Computed values

AlN(10-10) with NH2 on every surface Al and H on every surface N, one per atom, reaction N-H* + TiCl4 → N-TiCl3* + HCl (first ligand exchange), 0.93 nm² cell by r²SCAN+rVV10 (remark: other bonds change too) => new Ti-N bond length in the product 1.70 Å
(100) crystal face of the δ form of ZnCl2, 1.82 nm² cell by r²SCAN+rVV10 => E_VBM − E_vac of the slab -7.20 eV, E_CBM − E_vac of the slab -3.38 eV
monoclinic (P21/c) Hf0.5Zr0.5O2 where Ga occupies 6.25% of the cation sites and F occupies 3.12% of the anion sites, stress-free, one quasi-random Hf15Zr15Ga2O62F2 cell by r²SCAN (remark: not checked against measurements) => ΔE vs. Pca2_1 -48.3 meV per formula unit
3R-Ta2CS2 in R-3m, r2SCAN structure by r²SCAN (remark: without dispersion, so weakly bound layers or chains may lie too far apart) => average carrier speed at the Fermi level 6.62 ×10⁵ m/s
HN(CH3)2 adsorbed on the (111) facet of CoSi2 with Si as the terminating layer by rev-vdW-DF2 (remark: this method missed its lab check on binding energies) => adsorption Gibbs free energy ΔG_ads(T, p) at T = 200 °C and p = 10 Pa, harmonic approximation 0.07 eV, adsorption Gibbs free energy ΔG_ads(T, p) at T = 300 °C and p = 10 Pa, harmonic approximation 0.33 eV, adsorption Gibbs free energy ΔG_ads(T, p) at T = 400 °C and p = 10 Pa, harmonic approximation 0.58 eV
hexagonal VSi2(20-21) surface in P6222, No. 180, outer planes as cut: VSi2/V/Si2/Si at depths of 0.0/0.6/0.7/1.2 Å by rev-vdW-DF2 (remark: not checked against measurements) => surface formation energy 2.5 J/m^2
Y adatom on free-standing 1H-TaS2 monolayer with a Ta monovacancy by r²SCAN+rVV10 on rev-vdW-DF2 geometries (remark: this method missed its lab check; noisy, as this method makes the sheet falsely magnetic) => −ΔE_ads at the most stable site, relative to the free atom 10.38 eV, ΔETS for atom permeation, referenced to the gas-phase atom -8.37 eV, energy relative to an adatom on the pristine sheet at its deepest site -3.85 eV, energy relative to an adatom on the pristine sheet at the transition state for passing through -1.85 eV
clean (0001) facet of Ru, TiCl4 adsorbed on a full inhibitor layer of aniline (bound by aniline → C6H6N* + ½ H2; 1.9 per nm²), less one molecule per cell,, 1.57 nm² cell by r²SCAN+rVV10 => minimum interatomic distance between Cl of the adsorbed molecule and Ru of the substrate surface 2.43 Å, minimum interatomic distance between Ti of the adsorbed molecule and Ru of the substrate surface 2.29 Å, precursor Ti height relative to the top of the undisturbed layer (highest heavy atom) 0.0 Å, net charge of the adsorbed molecule by Bader charge analysis -0.76 e
amorphous In-Ga-Zn oxide (In:Ga:Zn = 4:1:1), O atom (bonded to 2 In and 1 Ga at 1.85 to 2.14 Å), defect-free, quenched sample 2 by r²SCAN with semicore states (remark: such values missed their lab check; a learned potential made the glass) => ¹⁷O quadrupolar coupling constant C_Q 4.86 MHz
ceria (CeO2) in Fm-3m, interstitial Cr by r²SCAN with HSE06 band edges (remark: a lower state may be missing; less sure for a partly filled d or f shell; r2SCAN misplaces the host's 4f levels; an unsure finite-size correction; the host's gap may be too narrow) => E(5+/4+) - E_VBM 0.61 eV, E_CBM - E(5+/4+) 3.02 eV, E(4+/3+) - E_VBM 1.53 eV, E_CBM - E(4+/3+) 2.10 eV
RuH2(PF3)4(a) + H(a) → RuH(PF3)4(a) + H2(a) on CsCl-type RuSi(110) (Ru/Si-terminated) by RPBE//rev-vdW-DF2 (remark: only an estimate, as no saddle converged) => activation barrier with respect to the separately adsorbed reactants 0.47 eV
the reaction AlH2I* → AlHI* + H* on Al/Co-terminated CoAl(110) by optB88-vdW//rev-vdW-DF2 (remark: the same calculation in rev-vdW-DF2 missed its lab check) => forward activation barrier from the adsorbed reactant 0.01 eV, transition-state energy relative to the gas-phase reactant -3.43 eV
Si, nearest-neighbor N_{i}–As_{Si} pair, charge +1, spin 1/2, about C1 symmetry, nucleus: Si with 1 N at 1.74 Å and 3 Si at 2.29 to 2.63 Å, with the most spin by PBEsol on HSE06 geometries (remark: this charge is never the stable one; the isotropic part lacks core polarization) => isotropic part of the ²⁹Si hyperfine tensor -113 MHz, ²⁹Si dipolar hyperfine coupling T (A∥ = a_iso + 2T) -34.6 MHz
polar orthorhombic (Pca21) Hf0.5Zr0.5O2, (101) film at +3% biaxial strain, one quasi-random Hf16Zr16O64 cell, single domain, axis 1 the long one and 3 along the polarization as counted from fluorite by GGA-PBEsol (remark: not checked against measurements; functionals disagree widely) => effective piezoelectric coefficient d33,f of a clamped film along the film normal -2.07 pm/V
hexagonal GaN in P63mc, No. 186, nitrogen vacancy at an extrinsic (0001) stacking fault, charge +1 by PBEsol on r²SCAN geometries (remark: not checked against measurements) => dopant segregation energy at the site closest to the fault plane, taken from the side of the polar fault with the lower dopant energy, negative values meaning segregation is favored 0.137 eV, dopant segregation energy at the most favorable site near the fault, taken from the side of the polar fault with the lower dopant energy, negative values meaning segregation is favored 0.026 eV
clean (111) facet of Cu, reaction Si2Cl6 → Si2Cl5* + Cl*, 0.88 nm² cell by RPBE//r²SCAN+rVV10 (remark: r2SCAN+rVV10 missed its lab check on barriers) => apparent barrier (transition state vs. separated reactants) 1.98 eV